Simulation summary

rutile SnO2 in P42/mnm, no. 136, Pt at the Sn position, charge +1, spin 1/2, about D2h symmetry, nucleus: Sn with 6 O at 2.06 to 2.11 Å, 3.73 Å from the atom with the most spin, mean of 4 alike | DD-PBE0 on HSE06 geometries (remark: the isotropic part lacks core polarization) | isotropic ¹¹⁹Sn hyperfine coupling a: 7.57 MHz | axial ¹¹⁹Sn hyperfine coupling b (A∥ = a + 2b): -0.24 MHz
baddeleyite-type HfO2, Sn at the Hf position paired with Ti at the Hf position, charge -1, spin 1/2, about C1 symmetry, nucleus: Sn with 6 O at 2.02 to 2.20 Å, part of the defect, 3.18 Å from the atom with the most spin | PBEsol on HSE06 geometries (remark: the isotropic part lacks core polarization) | isotropic ¹¹⁹Sn hyperfine coupling a: -2148 MHz | axial ¹¹⁹Sn hyperfine coupling b (A∥ = a + 2b): -0.49 MHz